{"formula": "GaN(0001) with a mixed 3:1 OH:H2O termination, one group on every top Ga atom", "case": "HfCl4 adsorbed, 1.05 nm² supercell", "xc": "transition-state theory on r2SCAN+rVV10", "remark": "not checked against measurements; includes a surface proton's move; the polar slab has an unscreened field; the slab has a lower form", "Arrhenius E_a for molecular desorption at 250 °C [eV]": 2.02, "log10 of the prefactor of molecular desorption in s⁻¹ at 250 °C": 18.9, "log10 of the rate coefficient for molecular desorption in s⁻¹ at 150 °C": -5.2, "log10 of the rate coefficient for molecular desorption in s⁻¹ at 250 °C": -0.6, "log10 of the rate coefficient for molecular desorption in s⁻¹ at 350 °C": 2.5, "log10 of the rate coefficient for molecular desorption in s⁻¹ at 450 °C": 4.7}
{"formula": "amorphous SiO2 with 4.1 OH per 100 Å² of surface", "case": "bis(1-dimethylamino-2-propoxo)nickel adsorbed on a full inhibitor layer of (dimethylamino)trimethylsilane (bound by SiMe3(NMe2) + H* → SiC3H9* + C2H7N; 2.8 per nm²), less one molecule per cell,, 1.45 nm² supercell", "xc": "transition-state theory on r2SCAN+rVV10", "remark": "not checked against measurements; one patch of a glass that a learned potential made; the slab has a lower form; with estimated vibrations", "Arrhenius E_a for molecular desorption at 250 °C [eV]": 0.82, "log10 of the prefactor of molecular desorption in s⁻¹ at 250 °C": 19.0, "log10 of the rate coefficient for molecular desorption in s⁻¹ at 150 °C": 9.2, "log10 of the rate coefficient for molecular desorption in s⁻¹ at 250 °C": 11.1, "log10 of the rate coefficient for molecular desorption in s⁻¹ at 350 °C": 12.3}
{"formula": "amorphous HfO2 with 6.7 OH per 100 Å² of surface", "case": "GaCl3 adsorbed on a full inhibitor layer of (dimethylamino)trimethylsilane (bound by SiMe3(NMe2) + H* → SiC3H9* + C2H7N; 2.5 per nm²), 1.19 nm² supercell", "xc": "transition-state theory on optB88-vdW//r2SCAN+rVV10", "remark": "not checked against measurements; one patch of a glass that a learned potential made; with estimated vibrations", "Arrhenius E_a for molecular desorption at 250 °C [eV]": 1.76, "log10 of the rate coefficient for molecular desorption in s⁻¹ at 150 °C": -2.8, "log10 of the rate coefficient for molecular desorption in s⁻¹ at 250 °C": 1.2, "log10 of the rate coefficient for molecular desorption in s⁻¹ at 350 °C": 4.0}
{"formula": "clean ruthenium (0001) surface", "case": "(cyclopentadienyl)tris(dimethylamido)hafnium adsorbed on a full inhibitor layer of butyl(dimethylamino)dimethylsilane (bound by SiMe2(nBu)(NMe2) → SiC8H20N* + ½ H2; 1.9 per nm²), less one molecule per cell,, 1.57 nm² supercell", "xc": "transition-state theory on rev-vdW-DF2//r2SCAN+rVV10", "remark": "not checked against measurements; with estimated vibrations", "Arrhenius E_a for molecular desorption at 250 °C [eV]": 1.72, "log10 of the rate coefficient for molecular desorption in s⁻¹ at 150 °C": 3.4, "log10 of the rate coefficient for molecular desorption in s⁻¹ at 250 °C": 7.3, "log10 of the rate coefficient for molecular desorption in s⁻¹ at 350 °C": 9.9}
{"formula": "clean copper (111) surface", "case": "bis(cyclopentadienyl)dimethylhafnium adsorbed on a full inhibitor layer of pyridine (bound by pyridine → C5H4N* + ½ H2; 4.7 per nm²), 1.48 nm² supercell", "xc": "transition-state theory on r2SCAN+rVV10", "remark": "not checked against measurements; with estimated vibrations", "Arrhenius E_a for molecular desorption at 250 °C [eV]": 0.51, "log10 of the prefactor of molecular desorption in s⁻¹ at 250 °C": 17.8, "log10 of the rate coefficient for molecular desorption in s⁻¹ at 150 °C": 11.8, "log10 of the rate coefficient for molecular desorption in s⁻¹ at 250 °C": 12.9}
{"formula": "amorphous Al2O3 with 7.2 F per nm²", "case": "tricarbonyl(trimethylenemethane)ruthenium adsorbed on a full inhibitor layer of aniline (bound by aniline → aniline*; 0.9 per nm²), 1.11 nm² cell", "xc": "transition-state theory on optB88-vdW//r2SCAN+rVV10", "remark": "not checked against measurements; one patch of a glass that a learned potential made; the slab has a lower form; with estimated vibrations", "Arrhenius E_a for molecular desorption at 250 °C [eV]": 0.76, "log10 of the rate coefficient for molecular desorption in s⁻¹ at 150 °C": 8.5, "log10 of the rate coefficient for molecular desorption in s⁻¹ at 250 °C": 10.2, "log10 of the rate coefficient for molecular desorption in s⁻¹ at 350 °C": 11.4}
{"formula": "OH-terminated a-MoO3 (4.1 OH/nm²) as a model for molybdenum native oxide", "case": "bis(ethylcyclopentadienyl)ruthenium adsorbed on a full inhibitor layer of pyridine (bound by pyridine → C5H4N* + H*; 2.0 per nm²), 1.46 nm² supercell", "xc": "transition-state theory on HSE06-D3(BJ)//r2SCAN+rVV10", "remark": "not checked against measurements; a structure isn't fully relaxed; one patch of a glass that a learned potential made; with estimated vibrations", "Arrhenius E_a for molecular desorption at 250 °C [eV]": 0.77, "log10 of the rate coefficient for molecular desorption in s⁻¹ at 150 °C": 9.0, "log10 of the rate coefficient for molecular desorption in s⁻¹ at 250 °C": 10.8, "log10 of the rate coefficient for molecular desorption in s⁻¹ at 350 °C": 12.0}
{"formula": "native oxide of Co metal (wurtzite CoO(0001) model, 5.7 bridging OH groups per nm²)", "case": "(cyclopentadienyl)tris(dimethylamido)hafnium adsorbed, 1.40 nm² supercell", "xc": "transition-state theory on rev-vdW-DF2//r2SCAN+rVV10", "remark": "not checked against measurements; includes a rearrangement of the surface; this method nearly closes the oxide's gap", "Arrhenius E_a for molecular desorption at 250 °C [eV]": 1.17, "log10 of the rate coefficient for molecular desorption in s⁻¹ at 150 °C": 9.4, "log10 of the rate coefficient for molecular desorption in s⁻¹ at 250 °C": 12.1}
{"formula": "bare W(110)", "case": "HfCl4 adsorbed on a full inhibitor layer of benzenethiol (bound by PhSH → C6H5S* + ½ H2; 2.0 per nm²), 1.48 nm² cell", "xc": "transition-state theory on rev-vdW-DF2//r2SCAN+rVV10", "remark": "not checked against measurements; with estimated vibrations", "Arrhenius E_a for molecular desorption at 250 °C [eV]": 0.58, "log10 of the rate coefficient for molecular desorption in s⁻¹ at 150 °C": 11.4, "log10 of the rate coefficient for molecular desorption in s⁻¹ at 250 °C": 12.7}
{"formula": "a-Si3N4 with 4.3 F/nm² and 4.3 NH/nm²", "case": "bis(cyclopentadienyl)ruthenium adsorbed, 1.16 nm² supercell", "xc": "transition-state theory on HSE06-D3(BJ)//r2SCAN+rVV10", "remark": "not checked against measurements; one patch of a glass that a learned potential made; the slab has a lower form", "Arrhenius E_a for molecular desorption at 250 °C [eV]": 0.66, "log10 of the rate coefficient for molecular desorption in s⁻¹ at 150 °C": 8.5, "log10 of the rate coefficient for molecular desorption in s⁻¹ at 250 °C": 10.1, "log10 of the rate coefficient for molecular desorption in s⁻¹ at 350 °C": 11.1, "log10 of the rate coefficient for molecular desorption in s⁻¹ at 450 °C": 11.8}
{"formula": "TiN(111) slab with NH groups filling all the positions that would continue the N sublattice", "case": "MoF6 adsorbed, 0.93 nm² supercell", "xc": "transition-state theory on rev-vdW-DF2//r2SCAN+rVV10", "remark": "not checked against measurements; crowded by its periodic images; the adsorbed molecule is an ion", "Arrhenius E_a for molecular desorption at 250 °C [eV]": 1.53, "log10 of the rate coefficient for molecular desorption in s⁻¹ at 150 °C": -3.2, "log10 of the rate coefficient for molecular desorption in s⁻¹ at 250 °C": 0.3, "log10 of the rate coefficient for molecular desorption in s⁻¹ at 350 °C": 2.6, "log10 of the rate coefficient for molecular desorption in s⁻¹ at 450 °C": 4.3}
{"formula": "amorphous TiO2 with 4.1 OH per 100 Å² of surface", "case": "TiCl4 adsorbed on a full inhibitor layer of acetylacetone (enol) (bound by Hacac + OH* → C5H7O2* + H2O; 2.0 per nm²), 1.46 nm² supercell", "xc": "transition-state theory on optB88-vdW//r2SCAN+rVV10", "remark": "not checked against measurements; one patch of a glass that a learned potential made; with estimated vibrations", "Arrhenius E_a for molecular desorption at 250 °C [eV]": 1.21, "log10 of the rate coefficient for molecular desorption in s⁻¹ at 150 °C": 3.2, "log10 of the rate coefficient for molecular desorption in s⁻¹ at 250 °C": 6.0, "log10 of the rate coefficient for molecular desorption in s⁻¹ at 350 °C": 7.8}
{"formula": "disordered RuO2 layer on Ru(0001), with 3.8 OH per nm² (a model of ruthenium's native oxide)", "case": "tricarbonyl(1,3-cyclohexadiene)ruthenium adsorbed, 1.57 nm² cell", "xc": "transition-state theory on rev-vdW-DF2//r2SCAN+rVV10", "remark": "not checked against measurements; a lower, reacted state exists; its electronic state is in doubt; one patch of a glass that a learned potential made", "Arrhenius E_a for molecular desorption at 250 °C [eV]": 0.69, "log10 of the rate coefficient for molecular desorption in s⁻¹ at 150 °C": 9.6, "log10 of the rate coefficient for molecular desorption in s⁻¹ at 250 °C": 11.2, "log10 of the rate coefficient for molecular desorption in s⁻¹ at 350 °C": 12.3, "log10 of the rate coefficient for molecular desorption in s⁻¹ at 450 °C": 13.0}
{"formula": "distorted cubic TaN(100), bare", "case": "aniline adsorbed, 1.54 nm² supercell", "xc": "transition-state theory on r2SCAN+rVV10", "remark": "not checked against measurements; a structure isn't fully relaxed; the ideal slab's distortion is peculiar to this cell", "Arrhenius E_a for molecular desorption at 250 °C [eV]": 2.35, "log10 of the prefactor of molecular desorption in s⁻¹ at 250 °C": 19.1, "log10 of the rate coefficient for molecular desorption in s⁻¹ at 150 °C": -9.0, "log10 of the rate coefficient for molecular desorption in s⁻¹ at 250 °C": -3.6, "log10 of the rate coefficient for molecular desorption in s⁻¹ at 350 °C": 0.0, "log10 of the rate coefficient for molecular desorption in s⁻¹ at 450 °C": 2.6}
{"formula": "hydroxylated w-ZnO(0001) with 5.6 bridging OH nm⁻²", "case": "bis(ethylcyclopentadienyl)ruthenium adsorbed on a full inhibitor layer of (dimethylamino)trimethylsilane (bound by SiMe3(NMe2) + H* → SiC3H9* + C2H7N; 2.8 per nm²), less one molecule per cell,, 1.44 nm² supercell", "xc": "transition-state theory on HSE06-D3(BJ)//r2SCAN+rVV10", "remark": "not checked against measurements; the polar slab has an unscreened field; with estimated vibrations", "Arrhenius E_a for molecular desorption at 250 °C [eV]": 0.97, "log10 of the rate coefficient for molecular desorption in s⁻¹ at 150 °C": 6.7, "log10 of the rate coefficient for molecular desorption in s⁻¹ at 250 °C": 8.9, "log10 of the rate coefficient for molecular desorption in s⁻¹ at 350 °C": 10.4}
{"formula": "bare Mo(110)", "case": "triisobutylaluminium adsorbed on a full inhibitor layer of aniline (bound by aniline → C6H6N* + ½ H2; 2.6 per nm²), less one molecule per cell,, 1.54 nm² cell", "xc": "transition-state theory on r2SCAN+rVV10", "remark": "not checked against measurements; with estimated vibrations", "Arrhenius E_a for molecular desorption at 250 °C [eV]": 1.78, "log10 of the prefactor of molecular desorption in s⁻¹ at 250 °C": 19.4, "log10 of the rate coefficient for molecular desorption in s⁻¹ at 150 °C": -1.8, "log10 of the rate coefficient for molecular desorption in s⁻¹ at 250 °C": 2.3, "log10 of the rate coefficient for molecular desorption in s⁻¹ at 350 °C": 5.0}
{"formula": "hydroxylated hexagonal La2O3(0001), with 10.0 OH per nm²", "case": "MoO2Cl2 adsorbed, 1.20 nm² cell", "xc": "transition-state theory on ωB97M-V//r2SCAN+rVV10", "remark": "not checked against measurements; includes a surface proton's move; the slab has a lower form; the surface has many forms, and lower ones may exist", "Arrhenius E_a for molecular desorption at 250 °C [eV]": 2.97, "log10 of the rate coefficient for molecular desorption in s⁻¹ at 150 °C": -16.5, "log10 of the rate coefficient for molecular desorption in s⁻¹ at 250 °C": -9.7, "log10 of the rate coefficient for molecular desorption in s⁻¹ at 350 °C": -5.1, "log10 of the rate coefficient for molecular desorption in s⁻¹ at 450 °C": -1.8}
{"formula": "bare Pt(111)", "case": "MoO2Cl2 adsorbed on a full inhibitor layer of butylphosphonic acid (bound by BuPO3H2 → PC4H10O3* + ½ H2; 4.8 per nm²), less one molecule per cell,, 1.67 nm² cell", "xc": "transition-state theory on rev-vdW-DF2//r2SCAN+rVV10", "remark": "not checked against measurements; the reference layer relaxed to a lower form; with estimated vibrations", "Arrhenius E_a for molecular desorption at 400 °C [eV]": 1.38, "log10 of the rate coefficient for molecular desorption in s⁻¹ at 250 °C": 4.1, "log10 of the rate coefficient for molecular desorption in s⁻¹ at 400 °C": 7.1, "log10 of the rate coefficient for molecular desorption in s⁻¹ at 550 °C": 8.9}